Calculations on Ag2CuSn in P4/mmm with DFT (PBEsol) yield a density of states within about 0.4 eV of the Fermi level of 0.291 states/eV per atom.
With DFT (PBEsol), we obtain for B$_{2}$Fe$_{6}$Si in #71 a density of states within about 0.4 eV of the Fermi level of 1.014 states/eV per atom, a spin polarisation near the Fermi level of -12.85 % and a largest spin moment on one atom of 1.652 μB.
With DFT (r2SCAN), we obtain for As$_{2}$BiLa$_{4}$Te in #10 a density of states within about 0.4 eV of the Fermi level of 0.327 states/eV per atom.
Calculations on As$_\text{Si}$ in Al$_{3}$PdSc$_{3}$Si$_{2}$ in #157 (1 of 6 replaced) with r2SCAN+rVV10 (remark: doubtful: the average over energy may be far from the value at the Fermi level itself, and can even change the other way) yield a density of states within about 0.4 eV of the Fermi level of 0.417 states/eV per atom.